First-principles data

formula; symmetry; system; theory; remark; result; expt.
SrRuO3; I4/mcm; +1% biaxial strain in the (110) plane; DFT-PBEsol; -; "density of states within about 0.2 eV of the Fermi energy 0.526 states/eV per atom; spin polarization near the Fermi level -19.09 %; maximum local spin moment 1.144 μ_B; E(ε) − E(0) 2.412 meV atom⁻¹; direction-averaged in-plane stress σ_ip (positive for tension) 3.520 GPa"; unstrained SrRuO3 (perovskite, Pnma): ordered moment 1.4 μB (for Ru, neutron diffraction)
Ru2NbVN4; Cm, #8; -1.2% isotropic strain within the (001) plane; DFT-r2SCAN; -; "density of states within about 0.2 eV of the Fermi energy 0.454 states/eV per atom; E(ε) − E(0) 3.942 meV atom⁻¹; direction-averaged in-plane stress σ_ip (positive for tension) -5.709 GPa"; -
RbCuMnN2; P-4m2, #115; at 3 GPa; DFT (LDA); -; "density of states within about 0.2 eV of the Fermi energy 0.633 states/eV per atom; spin polarization near the Fermi level 22.13 %; maximum local spin moment 2.450 μ_B"; -
Pt5InP; P4/mmm, #123; -; DFT-PBE; -; density of states within about 0.2 eV of the Fermi energy 0.201 states/eV per atom; -
Ag5NiSn2; Pmm2, #25; -; DFT-r2SCAN; -; density of states within about 0.2 eV of the Fermi energy 0.341 states/eV per atom; -
V3Mn3Ga2N2; P-4m2, #115; -1.5% isotropic strain within the (110) plane; vdW-DF-cx; -; "density of states within about 0.2 eV of the Fermi energy 0.846 states/eV per atom; spin polarization near the Fermi level -3.39 %; maximum local spin moment 1.972 μ_B"; -
Rh3Cu; Pmmm, #47; -; DFT-PBE; -; "density of states within about 0.2 eV of the Fermi energy 1.372 states/eV per atom; average electron speed at the Fermi level 2.689 10⁵ m/s"; -
PdPb4; Ccce, #68; -; DFT-PBE; doubtful; density of states within about 0.2 eV of the Fermi energy 0.506 states/eV per atom; -